We ran r2SCAN ΔSCF on r2SCAN+rVV10 geometries on a C atom (in C2H4O2; bonded to 2 O and C, and to C of the surface) of reacted acetic acid (turned into C3H7O2 (with CH3 from the slab, on Si)) on α-cristobalite SiO2(101) with 2.4 OSiMe3 and 2.4 OH per nm² (coverage 0.61 per nm²) (remark: its lab check passed, but had no case like this; one of several forms of this termination; other products may be lower) and found that its C 1s core-level binding energy (CLBE, from the surface's pre-adsorption vacuum level, aligned to one measured peak) is 293.07 eV. We ran rev-vdW-DF2 on the sublimation 1/2 Zn2(C6H12NS2)4(s) → ZnC12H24N2S4(g) (C6H12NS2 has SMILES CCN(C(=S)[S-])C(C)C) (molecular solid, space group: P21/c, formula units per primitive cell: 2) (remark: this method missed its lab check on differences between like compounds; this functional's sublimation energies depend on the pseudopotentials) and found that its electronic sublimation energy (no vibrational corrections) is 164.1 kJ/mol and its enthalpy of sublimation at 298 K is 161.5 kJ/mol. When C on Al's site in alpha-Al2O3 (space group R-3c) (neutral, 1 unpaired electron, C relaxed off the site, 1e20 defects/cm³, averaged over directions) is calculated with r2SCAN + T-matrix and Boltzmann transport (remark: this method missed its lab check; leaves out scattering by the defect's spin or reorientation), the lattice thermal conductivity at 300 K with defect scattering from the mass difference only is 38.6 W/m·K and the lattice thermal conductivity at 300 K with defect scattering from force-constant changes only is 32.9 W/m·K. When gaseous Pt(O2CH)⁻ (singlet, rearranged, anion of: (formato)platinum) is calculated with ωB97M-V//ωB97X-D3(BJ), the singlet–triplet splitting ΔE_ST (triplet minus singlet, no ZPE) is 0.40 eV. When the gas-phase dissociation C4H2⁺ → CHCCC⁺ + H (parent molecule: butadiyne) is calculated with ωB97M-V//ωB97X-D3(BJ) (remark: not checked against measurements; unsure, as CCSD(T) disagrees), the dissociation energy at 0 K is 5.53 eV. When the reaction O-H* + HfCp(OMe)3 → O-Hf(C5H5)(OMe)2* + MeOH (HfCp(OMe)3 = (cyclopentadienyl)trimethoxohafnium) on Cu2O(100) with 5.6 bridging OH per 100 Å² (model for the native oxide on copper) (1.43 nm² supercell, gas pressure 10 Pa) is calculated with transition-state theory on optB88-vdW//r2SCAN+rVV10 (remark: r2SCAN+rVV10 missed its lab check on sticking probabilities), the log10 of the site-normalised net rate (s⁻¹) at 150 °C, parallel reactions not considered is 4.1, the log10 of the site-normalised net rate (s⁻¹) at 250 °C, parallel reactions not considered is 4.1, the log10 of the site-normalised net rate (s⁻¹) at 350 °C, parallel reactions not considered is 3.8 and the log10 of the site-normalised net rate (s⁻¹) at 450 °C, parallel reactions not considered is 2.9. When the reaction Ru(MeCp)2(g) + 24 N2O(g) → Ru(s) + 12 CO2(g) + 7 H2(g) + 24 N2(g) is calculated with ωB97M-V with measured sublimation enthalpies (remark: this method missed its lab check), the ΔH(298 K) of reaction is -71.75 eV. When the reaction Ir(MeCp)(cod)* + O* → Ir(cod)* + cyclo[C(CH3)(O)CHCHCHCH]* on Ir(211) (cod: 1,5-cyclooctadiene) is calculated with r2SCAN+rVV10//rev-vdW-DF2 (remark: the same calculation in rev-vdW-DF2 missed its lab check; the saddle is only one stage's, and another may be higher; a much lower path may exist; DFT didn't follow the whole path), the activation barrier with respect to the separately adsorbed reactants is 2.89 eV. We ran r2SCAN ΔSCF on r2SCAN+rVV10 geometries on a Si atom (in ClH2Si; bonded to 2 H and Cl, and to 3 Cu of the surface) of the adsorbed product of the step SiH2Cl2 → SiH2Cl* + Cl* on bare Cu(111) (coverage 1.14 per nm²) (remark: not checked against measurements; the product may have lower forms) and found that its binding-energy shift ΔE_B of the Si 2p3/2 level from that of Si bound to 2 H and 2 Cl in gaseous SiH2Cl2 after addition of the adsorbate-free surface's work function φ is -3.74 eV, its initial-state component of the Si 2p3/2 chemical shift with respect to silicon bonded to 2 hydrogen and 2 chlorine atoms in gaseous SiH2Cl2, after adding the work function of the surface before adsorption is -0.40 eV and its final-state (screening) part of the Si 2p3/2 shift (relative to Si bonded to 2 H and 2 Cl in gaseous SiH2Cl2, after adding the adsorbate-free surface's work function) is -3.34 eV. When InCu4Mg (space group F-43m, no. 216) is calculated with LAK (remark: not checked against measurements), the G/A (ballistic) across (001) is 0.851 ×10¹⁵ S/m², the G/A (ballistic) across (110) is 0.897 ×10¹⁵ S/m², the G/A (ballistic) across (111) is 0.855 ×10¹⁵ S/m² and the orientation-averaged ballistic conductance per unit area is 0.878 ×10¹⁵ S/m². We ran PBEsol on (Gd, Nb) co-doped monoclinic HfO2 (P21/c) with 6.25% Gd and 6.25% Nb on the cation sites (fully relaxed, single Hf28Gd2Nb2O64 SQS) (remark: not checked against measurements) and found that its shortest edge length of the pseudo-cubic unit cell is 5.111 angstrom, its pseudocubic lattice parameter b_pc, with a_pc ≤ b_pc ≤ c_pc is 5.194 angstrom and its longest pseudocubic lattice parameter is 5.282 angstrom. When an unsupported 8-cation-layer (110) slab cleaved from ferroelectric o-Hf0.5Zr0.5O2 (Pca21) (P ∥ c, alternating Hf/Zr planes, ε_biaxial = -3%, clean) is calculated with HSE06 on r2SCAN+rVV10 geometries (remark: not checked against measurements; it may have no barrier to the lower form; only metastable; the k-mesh can miss a band edge), the two-surface average ionization energy (IE) is 6.16 eV, the electron affinity averaged over both surfaces is 1.31 eV and the theoretical bandgap energy (counting any surface states) is 4.85 eV. When the reaction NH3(g) → NH2* + H* (dissociative adsorption) at the two atoms of one dimer (bare Si and bare Si) on bare Si(001)-2×1 surface (A = 2.36 nm² per surface cell) is calculated with transition-state theory on r2SCAN+rVV10 (remark: this method missed its lab check on barriers), the base-10 logarithm of the rate constant (s⁻¹) at 400 °C, with the adsorbed state as the initial state is 6.5, the base-10 logarithm of the rate constant (s⁻¹) at 600 °C, with the adsorbed state as the initial state is 7.9, the base-10 logarithm of the rate constant (s⁻¹) at 800 °C, with the adsorbed state as the initial state is 8.8 and the base-10 logarithm of the rate constant (s⁻¹) at 1000 °C, with the adsorbed state as the initial state is 9.5. We ran PBEsol + transition-state theory with r2SCAN vibrations on AlRh (space group Pm-3m, no. 221) (Al-rich by 0.2 at.%) (remark: the same calculation in r2SCAN missed its lab check on diffusion in compounds; a lower path may exist) and found that its E_a of the net-transport (non-tracer) diffusivity of Al at 300 °C is 4.00 eV, its log₁₀(D / cm² s⁻¹) for net Al transport at 100 °C (non-tracer) is -55.4, its log₁₀(D / cm² s⁻¹) for net Al transport at 300 °C (non-tracer) is -36.5 and its log₁₀(D / cm² s⁻¹) for net Al transport at 400 °C (non-tracer) is -31.3. We ran LAK on r2SCAN geometries on a Zn atom (bonded to 4 O; 2.30 Å from the defect) at interstitial H (charge -1; as a hydroxyl; nearest metals Zn at 2.3 Å, Zn at 2.3 Å, Ga at 2.5 Å, Ga at 2.8 Å and In at 3.0 Å) in amorphous In-Ga-Zn oxide (In:Ga:Zn = 1:1:2) (remark: such values missed their lab check; a learned potential made the glass; metals trap two of the electrons, and in HSE06 such forms are almost never as stable as charge +1) and found that its ⁶⁷Zn quadrupolar coupling constant C_Q is 18.4 MHz. We ran PBEsol on HSE06 geometries on a C interstitial in GaAs (charge +1, spin 1/2, about C2v symmetry, nucleus: As with 4 Ga at 2.43 to 2.46 Å, 5.55 Å from the atom with the most spin, mean of 4 alike) (remark: the isotropic part lacks core polarization; in a test radical the isotropic part was over 25% off the all-electron value) and found that its isotropic part of the ⁷⁵As hyperfine interaction is 22.8 MHz and its axial component T of the As-75 hyperfine tensor (A∥ = a_iso + 2T) is 4.83 MHz. When the reaction SiCl3CH3* → CH3* + SiCl3* on Si-terminated TaSi2(10-12) is calculated with rev-vdW-DF2 (remark: not checked against measurements), the reaction energy for separately adsorbed reactants and products is -0.46 eV. We ran PBE0-D3(BJ)//ωB97X-D3(BJ) on the gas-phase dissociative electron attachment e⁻ + Mo(NMe2)4 → Mo(NMe2)3 + NMe2⁻ (remark: not checked against measurements) and found that its thermochemical onset at 0 K is 2.38 eV. We ran HSE06 on interstitial O in amorphous In-Zn oxide (In:Zn = 1:2) (mean over sites, Fermi level at the conduction band minimum, against ½O2) (remark: a learned potential made the glass; not checked against measurements, and a related check on crystals missed) and found that its charged-state formation energy (q = 0) is 0.76 eV and its charged-state formation energy (q = -2) is -0.55 eV. We ran RPBE//rev-vdW-DF2 on rutile VO2 (space group P42/mnm) (remark: has imaginary modes; open d shells are described poorly without a U; only collinear orders in a small cell were searched) and found that its net moment m per formula unit is 1 Bohr magnetons and its highest magnetic moment on any atom is 1.02 Bohr magnetons. We ran r²SCAN on interstitial O in a non-crystalline In-Ga-Zn mixed oxide (In:Ga:Zn = 1:3:2 by moles of metal) (Fermi energy at E_C, chemical potential set by ½O2) (remark: a learned potential made the glass; not checked against measurements, and a related check on crystals missed) and found that its standard deviation of the formation energy over sites, charge state 0 is 0.19 eV and its standard deviation of the formation energy over sites, charge state -2 is 0.35 eV. We ran ωB97X-D3(BJ) on gaseous Ni(NH3)⁺ (doublet, cation of: amminenickel) and found that its zero-point energy correction is 1.055 eV, its minimum harmonic frequency ω_min is 393 1/cm and its highest ν_harm is 3567 1/cm. When the reaction N-H* + RuO4 → N-RuO3(OH)* on amorphous Si3N4 with 4.3 NH2 and 4.3 NH per nm² (1.16 nm² cell, gas at 10 Pa) is calculated with transition-state theory on r2SCAN+rVV10 (remark: this method missed its lab check on sticking probabilities; a lower path may exist; a spin crossing wasn't calculated; an electron probably moves on adsorption; its edge-sharing tetrahedra may be unusually reactive; its electronic state is in doubt; one patch of a glass that a learned potential made; the product can fall back, so it assumes a further step that takes 1 s; the slab has a lower form; with estimated vibrations), the log10 of the site-normalised net rate (s⁻¹) at 150 °C, parallel reactions not considered is -10.1, the log10 of the site-normalised net rate (s⁻¹) at 250 °C, parallel reactions not considered is -10.7, the log10 of the site-normalised net rate (s⁻¹) at 350 °C, parallel reactions not considered is -11.1 and the log10 of the site-normalised net rate (s⁻¹) at 450 °C, parallel reactions not considered is -11.3. When gaseous In(OtBu) is calculated with PBE0-D3(BJ), the dipole moment is 1.42 D, the orbital energy of the HOMO is -6.63 eV, the theoretical HOMO–LUMO gap is 5.30 eV, the zero-point energy (ZPE) is 326.1 kJ/mol, the molar entropy under standard conditions of pressure, 298 K is 382 J/(mol K) and the harmonic frequency of the mode with the highest IR intensity is 1229 1/cm.